Calculated properties

CCrS (Pmn2_1), uniaxially strained by -0.5% along [001] by r2SCAN meta-GGA → density of states N(E) averaged over approximately EF ± 0.2 eV 0.588 states/eV per atom
Zn4SSe3 (Pmm2), at 6 GPa by DFT-LDA (remark: doubtful: the average over energy may be far from the value at the Fermi level itself, and can even change the other way) → density of states N(E) averaged over approximately EF ± 0.2 eV 0.232 states/eV per atom
AgCo2Cu3 (Pm), lattice fixed to that of Pt2AgCu3 by RPBE → density of states N(E) averaged over approximately EF ± 0.2 eV 0.922 states/eV per atom, spin polarization P close to the Fermi level -63.82 %, maximum local spin moment 1.829 Bohr magnetons
C2MoTa (P4/mmm) by optB88-vdW → density of states N(E) averaged over approximately EF ± 0.2 eV 0.477 states/eV per atom, mean Fermi speed 6.603 10⁵ m/s